Computed values

* orthorhombic Ti-Mo compound TiMo₃ (010) surface (Immm), 6.6 Å thin film: BEEF-vdW (remark: doubtful: it includes the strain energy of another functional's geometry) specific surface energy 2.81 J/m2
* tetragonal Ba-Ga compound BaGa (100) surface (I4/mmm), 3.7 Å thin film: HSE06 (remark: doubtful: it includes the strain energy of another functional's geometry) specific surface energy 0.65 J/m2
* PdAu4Ag4 (I4/mmm), (100) surface, 8.6 Å film: HSE06 (remark: doubtful: it includes the strain energy of another functional's geometry) specific surface energy 1.08 J/m2
* Y3Si (Pnma), (010) surface, 13.6 Å film: mBEEF (remark: doubtful: it includes the strain energy of another functional's geometry) specific surface energy 1.08 J/m2
* monoclinic barium indium germanide Ba₃In₄Ge₂ (010) surface (C2/m), 7.1 Å thin film: HISS (remark: doubtful: it includes the strain energy of another functional's geometry) specific surface energy 0.70 J/m2
* tetragonal Mg-Pd-Zn compound Mg₂Pd₃Zn (110) surface (P4/mmm), 8.4 Å thin film: r²SCAN specific surface energy 1.33 J/m2
* monoclinic ordered AlAs₀.₄Sb₀.₆ (010) surface (Cm), 4.2 Å thin film: r²SCAN specific surface energy 0.56 J/m2
* rhombohedral Sc-Pd-Ni-Zn compound Sc₄Pd₂NiZn (112̄0) surface (R3̄m), 11.5 Å thin film: HSE06 (remark: doubtful: it includes the strain energy of another functional's geometry) specific surface energy 1.26 J/m2
* trigonal Pd-In compound Pd₂In₃ (112̄0) surface (P3̄m1), 9.1 Å thin film: SCAN+rVV10 (remark: doubtful: it includes the strain energy of another functional's geometry) specific surface energy 1.09 J/m2
* orthorhombic lanthanum nickel germanide La₃Ni₂Ge₂ (100) surface (Immm), 10.6 Å thin film: PET-OMat-S (machine-learned potential) specific surface energy 0.97 J/m2
* Mg6AuBi2 (P-62m), (10-10) surface, 19.8 Å film: PET-OMat-S (machine-learned potential) specific surface energy 0.40 J/m2
* half-Heusler ZrNiGe (F-43m), (110) surface, 6.2 Å film: rVV10 (remark: doubtful: it includes the strain energy of another functional's geometry) specific surface energy 2.18 J/m2
* heazlewoodite (Ni₃S₂), (0001) face, 9.3 Å thin film: LDA (remark: doubtful: it includes the strain energy of another functional's geometry) specific surface energy 1.75 J/m2
* tetragonal Sc-Ag-Zn compound Sc₅Ag₄Zn (110) surface (P4/mmm), 9.5 Å thin film: HSE06 (remark: doubtful: it includes the strain energy of another functional's geometry) specific surface energy 1.29 J/m2
* FeCoZn (I4mm), (110) surface, 10.1 Å film: HSE06 (remark: doubtful: it includes the strain energy of another functional's geometry) specific surface energy 1.68 J/m2
* tetragonal Y-Sc-Ir compound YSc₄Ir₅ (101) surface (P4/mmm), 9.5 Å thin film: r²SCAN specific surface energy 2.35 J/m2